Computed values

delta-AuSn in P6_3/mmc / v2-sregTM / electronic DOS in a window of about ±0.4 eV centered on the Fermi energy: 0.330 states/eV per atom
Hf2ZrPt3Al3 in Amm2 / DFT (r2SCAN) (remark: doubtful: the cells may differ in a second way, such as a distortion that only some of them made, so their differences needn't come from the stated change) / electronic DOS in a window of about ±0.4 eV centered on the Fermi energy: 0.558 states/eV per atom
Sc6PtBi2 in P31m, neutral platinum on the bismuth site, periodic cell with 27 atoms / MS-PBEl / electronic DOS in a window of about ±0.4 eV centered on the Fermi energy: 1.073 states/eV per atom
Au4AgCu2 in Pbam, neutral gold on the silver site, periodic cell with 28 atoms / HSE03 / electronic DOS in a window of about ±0.4 eV centered on the Fermi energy: 0.265 states/eV per atom
Ni3Zn4 in P6_3/m, gold at the zinc position (next to 9 Ni and 3 Zn), site fraction 1/16 / WC / electronic DOS in a window of about ±0.4 eV centered on the Fermi energy: 0.618 states/eV per atom
Ta2V2Si4AsP3 in I4mm / DFT (r2SCAN) / electronic DOS in a window of about ±0.4 eV centered on the Fermi energy: 0.231 states/eV per atom / ΔH_mix relative to TaVSi2As2 (P4mm) and TaVSi2P2 (P4mm): 17.50 meV/atom
NbRh2Al3 in P4/mmm, tin at the aluminum position (8-fold site), site fraction 1/12 / HISS / electronic DOS in a window of about ±0.4 eV centered on the Fermi energy: 0.304 states/eV per atom
Ga5NAs4 in Imm2, neutral vacancy on the gallium sublattice (next to 2 N), periodic cell with 30 atoms / r2SCAN+SOC / electronic DOS in a window of about ±0.4 eV centered on the Fermi energy: 0.236 states/eV per atom
NbVF6 in Fm-3m / DFT (r2SCAN) (remark: not the ground state) / electronic DOS in a window of about ±0.4 eV centered on the Fermi energy: 0.629 states/eV per atom / spin polarisation near the Fermi level: -59.10 % / largest local magnetic moment (spin contribution): 2.306 μB
MoReS2Te2 in P3m1, bismuth at the rhenium position (site 1 of 2), site fraction 1/6 / v2-sregTM / electronic DOS in a window of about ±0.4 eV centered on the Fermi energy: 0.417 states/eV per atom
Zr5Pb3O in P6_3/mcm, neutral vacancy on the zirconium sublattice (17-fold site), periodic cell with 36 atoms / DFT (PBEsol) / electronic DOS in a window of about ±0.4 eV centered on the Fermi energy: 0.553 states/eV per atom
YZnGa2 in P4/mmm / BEEF-vdW / electronic DOS in a window of about ±0.4 eV centered on the Fermi energy: 0.357 states/eV per atom
VCrIr6 in P-6m2, neutral vacancy on the iridium sublattice (site 1 of 2), periodic cell with 24 atoms / MS-B86bl / electronic DOS in a window of about ±0.4 eV centered on the Fermi energy: 0.671 states/eV per atom
TaMoSe3Te in Pmm2, neutral Mo vacancy (next to 4 Se and 2 Te), 24-atom cell / DFT (r2SCAN) (remark: doubtful: the cells may differ in a second way, such as a distortion that only some of them made, so their differences needn't come from the stated change) / electronic DOS in a window of about ±0.4 eV centered on the Fermi energy: 0.391 states/eV per atom
MgRhZn in I4mm, cadmium at the magnesium position, site fraction 1/9 / DFT (PBEsol) / electronic DOS in a window of about ±0.4 eV centered on the Fermi energy: 0.295 states/eV per atom
La2IrRh3Ga4 in C222, yttrium at the lanthanum position, site fraction 1/6 / DFT (PBEsol) / electronic DOS in a window of about ±0.4 eV centered on the Fermi energy: 0.499 states/eV per atom